Ru3Ta2Ca [P4/mmm] by r²SCAN -> G 86 GPa, Young modulus 216 GPa
CaLiSb [Pnma] by HSE06 with spin-orbit coupling -> calculated band gap Eg 1.01 eV
AgMn4Ti5 [P4/mmm] by r²SCAN (remark: the magnetic order is undecided) -> maximum magnetic moment on an individual atom 2.28 μB, saturation magnetic polarisation Js 0.17 T, Fermi-level spin polarization magnitude 47 %, energy gain of the FM state over the most stable alternative spin configuration -17 meV per magnetic atom
Pd5CuTe8 [F-43m], (310) surface plane by r²SCAN -> surface energy γ 0.45 J/m^2